First-principles data

Within SCAN, Hf2S2TeSe (space group #2) (remark: doubtful: it includes the strain energy of another functional's geometry) is found to have a ΔE_mix vs. C2/m HfSSe and C2/m HfSTe of 4.149 meV/atom.